Computed values

Compound, Case, Method, Remark, Highest stable charge [e]
zinc-blende boron phosphide, hydrogen atom occupying a phosphorus lattice site, HSE06, a charge may not be stable, 2